{"compound": "C16H13Br2ClN2O3", "space_group": "P21", "method": "r²SCAN+rVV10", "mean electron effective mass [electron masses]": 9.40}
{"compound": "vanadium(IV) selenide", "space_group": "Fmm2", "method": "r²SCAN+rVV10", "mean electron effective mass [electron masses]": 1.30}
{"compound": "CdTi(SO4)3", "space_group": "R3c", "method": "DFT-r2SCAN", "mean electron effective mass [electron masses]": 6.60}
{"compound": "Rb2LaNpTe4", "space_group": "P2/m", "method": "r²SCAN+rVV10", "mean electron effective mass [electron masses]": 0.64}